Y2Cr2Si3 (C2/m) was studied in AM05 (remark: doubtful: it includes the strain energy of another functional's geometry), where its formation energy per atom equals -0.28 eV atom⁻¹. Ge4TeF6 (R3) was studied in r2SCAN+rVV10, where its formation energy per atom equals -1.72 eV atom⁻¹. La2AsSe (C2/c) was studied in DFT (r2SCAN), where its formation energy per atom equals -2.11 eV atom⁻¹. Sc4As2SbSe (P2/m) was studied in DFT (r2SCAN), where its formation energy per atom equals -1.56 eV atom⁻¹. Sc3GaAl3N7 (R3m) was studied in DFT (PBEsol), where its formation energy per atom equals -1.45 eV atom⁻¹. NbCrPt6 (P-6m2) was studied in hybrid DFT (HSE06), where its formation energy per atom equals -0.56 eV atom⁻¹. SrRu2Ge2 (I4/mmm) was studied in PBEsol+SOC (remark: doubtful: it includes the strain energy of another functional's geometry), where its formation energy per atom equals -0.48 eV atom⁻¹. Within DFT (r2SCAN), Zr2CrAg (P4/mmm) is found to have a formation energy per atom of 0.11 eV atom⁻¹. SnCd4SeTe4 (I4/mmm) was studied in DFT (PBEsol), where its formation energy per atom equals -0.30 eV atom⁻¹. Ag6AsPSe8 (Pm) was studied in DFT (r2SCAN), where its formation energy per atom equals -0.14 eV atom⁻¹. Au5In4Bi (P3m1) was studied in DFT (r2SCAN), where its formation energy per atom equals -0.12 eV atom⁻¹. BaSrMn4O6 (C2/m) was studied in DFT (PBEsol), where its formation energy per atom equals -1.62 eV atom⁻¹. CaLaIrNi (Amm2) was studied in DFT (PBEsol), where its formation energy per atom equals -0.37 eV atom⁻¹. Within MS2, Hf6Ga2Si (P4/mmm) (remark: doubtful: it includes the strain energy of another functional's geometry) is found to have a formation energy per atom of 0.07 eV atom⁻¹. Within DFT (r2SCAN), Ca3BeN2O (P4/mmm) is found to have a formation energy per atom of -1.73 eV atom⁻¹. Ca4ZnSn2 (R-3m) was studied in DFT (r2SCAN), where its formation energy per atom equals -0.63 eV atom⁻¹. NbRh4Al5 (P4/mmm) was studied in PET-OMAD-S (machine-learned potential), where its formation energy per atom equals -0.93 eV atom⁻¹. Within DFT (r2SCAN), Ag2ScSbSe4 (Cmme) is found to have a formation energy per atom of -0.69 eV atom⁻¹. Within DFT (r2SCAN), ScPd2Sb (Fm-3m) is found to have a formation energy per atom of -0.86 eV atom⁻¹. CsCrSe2 (R-3m) was studied in DFT (LDA), where its formation energy per atom equals -0.82 eV atom⁻¹. Within hybrid DFT (HSE06), YAgPb (P6_3/mmc) is found to have a formation energy per atom of -0.49 eV atom⁻¹. L12 PuAl3 was studied in DFT (LDA) (remark: not the ground state), where its formation energy per atom equals -0.30 eV atom⁻¹. Experiment gives PuAl3 (phase not stated) a formation enthalpy of -180.8 kJ/mol. Within DFT (r2SCAN), ZrAuSn (P6_3/mmc) is found to have a formation energy per atom of -0.47 eV atom⁻¹. Within WC, IrCu3Al6 (P3m1) (remark: doubtful: it includes the strain energy of another functional's geometry) is found to have a formation energy per atom of -0.40 eV atom⁻¹.